{"formula": "reaction IrCl(CO)3* + Al* → Ir(CO)3* + AlCl* on the Ir(111) surface", "xc": "rev-vdW-DF2", "Ir–Cl distance in the transition state, breaking bond [angstrom]": 2.89, "d(Cl–Al) at the transition state for the incipient bond [angstrom]": 3.20, "magnitude of the TS imaginary frequency with the slab atoms held fixed [1/cm]": 52, "transition-state net Bader charge of the adsorbate [e]": 0.80, "zero-point energy correction to the forward activation energy [eV]": -0.01}